Computed values

pair of neutral Ni and In atoms in vacuum, lowest electronic state found, classical scattering by the repulsive part of the potential, by centre-of-mass energy by scalar-relativistic MP2 (remark: not checked against measurements; far from CCSD(T), as second order isn't enough) -> diffusion cross-section Q⁽¹⁾ at E = 100 eV 4.33 Å², diffusion cross-section Q⁽¹⁾ at E = 300 eV 2.75 Å²